Calculated properties

Crystal, Case, Functional, Remark, "Energy for the molecule to squeeze through the adlayer, with the gas-phase molecule as zero [eV]"
WO2Cl2 adsorbed on Si-terminated tetragonal WSi2(112) precovered with 5.6 I per nm², 1.24 nm² cell, rev-vdW-DF2, "may include a further rebuilding of the surface; a rough estimate, and no saddle; the path's top lies elsewhere", 0.56
AlH3(N(CH3)3) adsorbed on Ru(0001) precovered with 3.1 Me-amd per nm², "1.59 nm² cell, Me-amd: N,N'-dimethylacetamidinate", RPBE//rev-vdW-DF2, "a rough estimate, and no saddle", 1.63
adsorbed N2O on Mo(110) with preadsorbed Cl at 8.9 atoms/nm², surface cell area 1.12 nm², rev-vdW-DF2, "a rough estimate, and no saddle", 0.46